Simulation summary

DFT (r2SCAN) gives AuTl₂ (space group I4/mcm, #140) a net magnetic moment μ of 0.0 μ_B/atom.